{"formula": "bare (111) face of copper", "case": "reaction Si2Cl6 → Si(SiCl3)Cl2* + Cl* at a full inhibitor layer of aniline (bound by aniline → C6H6N* + ½ H2; 5.4 per nm²), less one molecule per cell,, in-plane cell area 1.48 nm²", "xc": "r2SCAN+rVV10", "Bader charge of the reacting Cu atom at the transition state [e]": 0.02, "Bader charge of the reacting Si atom at the transition state [e]": 2.33, "Bader charge of the reacting Cl atom at the transition state [e]": -0.67}